Calculated properties

When the reaction Co(iPr-dad)2* → Co(iPr-dad)* + iPr-dad* on Co/Si-terminated CoSi(100) precovered with 5.1 Cl per nm² (1.56 nm² cell, iPr-dad: 1,4-diisopropyl-1,4-diazabutadiene) is calculated with rev-vdW-DF2 (remark: the barrier may be far too high, as the path may not begin at the reactant's lowest pose; the surface itself rearranges; the layer rearranges into a higher form than its reference, and a lower one may exist; a lower path may have been missed; DFT didn't follow the whole path), the cobalt-nitrogen distance in the activated complex (bond being broken) is 2.35 Å, the imaginary frequency of the transition state (magnitude, rigid slab) is 99 cm-1, the q_ads(TS), net Bader charge is -0.27 e and the E_ZPE(TS) − E_ZPE(IS) is -0.12 eV.